DFT results

* Ti(CH3)(NH3)Cl3(ads) on TiN(100) with N/Ti termination: rev-vdW-DF2 shortest Ti-N distance (adsorbate Ti, surface N) 2.02 angstrom, d_min(Ti_ads-Ti_surf) 2.97 angstrom, shortest C-Ti distance (adsorbate C, surface Ti) 2.43 angstrom, shortest H-Ti distance (adsorbate H, surface Ti) 2.13 angstrom, shortest Cl-Ti distance (adsorbate Cl, surface Ti) 2.49 angstrom, internal Ti-C bond length of the adsorbate 2.22 angstrom